Crystal, Space group, System, Functional, Remark, Result, expt.
HfLi₂BaSe₃S, "Cm, no. 8", -, DFT (PBEsol), -, lowest optical phonon at the zone centre (negative if imaginary) 64.49 cm⁻¹; mean electronic relative permittivity 5.581; long-wavelength refractive index (mean over directions) 2.362, -
HfTa3C4, Pm-3m, -, DFT (PBEsol), -, lowest optical phonon at the zone centre (negative if imaginary) 156.9 cm⁻¹; electron-phonon coupling constant λ 0.662; electrons' mean free path at 300 K 5.585 nm, -
CaHOBr, "P6₃mc, no. 186", -, HSEsol+SOC, -, lowest optical phonon at the zone centre (negative if imaginary) 50.82 cm⁻¹, -
W₅HfTa₂, "Pmm2, no. 25", -, DFT (PBEsol), -, lowest optical phonon at the zone centre (negative if imaginary) 90.48 cm⁻¹; electron-phonon coupling constant λ 0.863; electrons' mean free path at 300 K 2.214 nm, -
indium monosulfide, "C2/m, no. 12", -, MACE-MPA-0+D3(BJ) (machine-learned potential), -, lowest optical phonon at the zone centre (negative if imaginary) 46.72 cm⁻¹, -
rock-salt gallium telluride, "Fm3̄m, no. 225", uniaxial strain ε = -1% along [111], DFT (PBEsol), -, lowest optical phonon at the zone centre (negative if imaginary) 89.31 cm⁻¹, -
BeK₂Rb₂AsP, "R3m, no. 160", uniaxial strain ε = -3% along [112̄0], r2SCAN meta-GGA, -, lowest optical phonon at the zone centre (negative if imaginary) 38.38 cm⁻¹; mean electronic relative permittivity 4.121; long-wavelength refractive index (mean over directions) 2.030, -
AgPdZn₃, "C2/c, no. 15", using the Ni₃PdAg cell parameters, PET-OMat-S (machine-learned potential), -, lowest optical phonon at the zone centre (negative if imaginary) 56.96 cm⁻¹, -
Ca3NF3, Pm-3m, -, r2SCAN meta-GGA, -, lowest optical phonon at the zone centre (negative if imaginary) 138.1 cm⁻¹; mean lattice thermal conductivity at 300 K 14.05 W/(m K); mean lattice thermal conductivity at 300 K with a single isotope of each element 14.19 W/(m K), -
SrSiO3, Pm-3m, at 10 GPa, SG4, -, lowest optical phonon at the zone centre (negative if imaginary) 267.6 cm⁻¹; mean electronic relative permittivity 3.940; long-wavelength refractive index (mean over directions) 1.985; birefringence (extraordinary less ordinary index) 0.000, "SrSiO3 (monoclinic) at ambient pressure: refractive index 1.637 (at 589 nm, larger of two listed indices)"
CaSr₂BaSe₄, "P2/m, no. 10", -, PET-MAD-S 1.6+D3(BJ) (machine-learned potential), -, lowest optical phonon at the zone centre (negative if imaginary) 65.78 cm⁻¹; mean lattice thermal conductivity at 300 K 4.862 W/(m K); mean lattice thermal conductivity at 300 K with a single isotope of each element 4.945 W/(m K), -
Ag₃FrS₂, "P3̄m1, no. 164", -, DFT (PBEsol), -, lowest optical phonon at the zone centre (negative if imaginary) 40.47 cm⁻¹; mean electronic relative permittivity 4.910; long-wavelength refractive index (mean over directions) 2.216; birefringence (extraordinary less ordinary index) -0.400, -
SnNiPd₂, "P4/mmm, no. 123", -, MACE-MPA-0 (machine-learned potential), -, lowest optical phonon at the zone centre (negative if imaginary) 98.75 cm⁻¹, -
L12 FePt3, Pm-3m, -1.6% biaxial strain in the (001) plane, MEAM (force field), not the ground state, lowest optical phonon at the zone centre (negative if imaginary) 119.4 cm⁻¹, -
CaPdO3, R-3, -, PET-OMat-S (machine-learned potential), -, lowest optical phonon at the zone centre (negative if imaginary) 187.8 cm⁻¹; mean lattice thermal conductivity at 300 K 9.434 W/(m K); lattice thermal conductivity across the c axis at 300 K 10.58 W/(m K); lattice thermal conductivity along the c axis at 300 K 7.147 W/(m K); mean lattice thermal conductivity at 300 K with a single isotope of each element 9.539 W/(m K), -
AgNiCaSi₂, "I4̄m2, no. 119", using the CaNiCuSi₂ cell parameters, HSE06 hybrid DFT, -, lowest optical phonon at the zone centre (negative if imaginary) 125.8 cm⁻¹, -
YInO₂, "R3̄m, no. 166", -, SevenNet-l3i5 (machine-learned potential), -, lowest optical phonon at the zone centre (negative if imaginary) 53.69 cm⁻¹, -
GaTa₂B, "R3m, no. 160", -, HSE06 hybrid DFT, -, lowest optical phonon at the zone centre (negative if imaginary) 107.8 cm⁻¹, -
beta-GaS, P63/mmc, -, PET-OMat-S+D3(BJ) (machine-learned potential), -, lowest optical phonon at the zone centre (negative if imaginary) 26.01 cm⁻¹, -
AlGaIn₂As₃P, "Cm, no. 8", -2% isotropic strain within the (001) plane, DFT (PBEsol), -, lowest optical phonon at the zone centre (negative if imaginary) 44.08 cm⁻¹, -
PbCs₂F₆, "P3̄m1, no. 164", external pressure of 6 GPa, DFT (PBEsol), -, lowest optical phonon at the zone centre (negative if imaginary) 83.71 cm⁻¹; mean electronic relative permittivity 2.779; long-wavelength refractive index (mean over directions) 1.667; birefringence (extraordinary less ordinary index) -0.023, -
VN2S6, R3, -, r2SCAN+D3(BJ), -, lowest optical phonon at the zone centre (negative if imaginary) 119.8 cm⁻¹, -
SnNiLuLi, "F4̄3m, no. 216", -1% isotropic strain within the (001) plane, r2SCAN meta-GGA, -, lowest optical phonon at the zone centre (negative if imaginary) 145.2 cm⁻¹, -
AlGaMn, "P4₂/mmc, no. 131", -, HSE12s, doubtful, lowest optical phonon at the zone centre (negative if imaginary) -40.95 cm⁻¹, -
Pd₃V₂Nb, "P4/mmm, no. 123", -, MACE-MPA-0 (machine-learned potential), -, lowest optical phonon at the zone centre (negative if imaginary) 79.82 cm⁻¹, -
LuAcS₃, "Cmcm, no. 63", using the AcLuSe₃ cell parameters, MACE-MPA-0 (machine-learned potential), -, lowest optical phonon at the zone centre (negative if imaginary) 35.28 cm⁻¹, -
Al₂Ga₂As₃P, "R3m, no. 160", -, DFT (PBEsol), -, lowest optical phonon at the zone centre (negative if imaginary) 53.59 cm⁻¹; mean lattice thermal conductivity at 300 K 30.80 W/(m K); lattice thermal conductivity across the c axis at 300 K 35.05 W/(m K); mean lattice thermal conductivity at 300 K with a single isotope of each element 31.22 W/(m K), -
δ-Al₃Pd₂, -, -, DFT (PBEsol), -, lowest optical phonon at the zone centre (negative if imaginary) 147.2 cm⁻¹, -
Al₂CaSrSi₂O₈F₂, "C2, no. 5", -1.5% isotropic strain within the (010) plane, r2SCAN meta-GGA, -, lowest optical phonon at the zone centre (negative if imaginary) 72.78 cm⁻¹; mean electronic relative permittivity 2.804; long-wavelength refractive index (mean over directions) 1.675, -
AlZnMgCa, "F4̄3m, no. 216", external pressure of 1.5 GPa, HSE06 hybrid DFT, -, lowest optical phonon at the zone centre (negative if imaginary) 120.9 cm⁻¹, -
TlAu₅, "Cmmm, no. 65", -, DFT (PBEsol), -, lowest optical phonon at the zone centre (negative if imaginary) 39.93 cm⁻¹, -
SnCu₂S₂Se, "Imm2, no. 44", -, PET-OMAD-S (machine-learned potential), -, lowest optical phonon at the zone centre (negative if imaginary) 58.75 cm⁻¹, -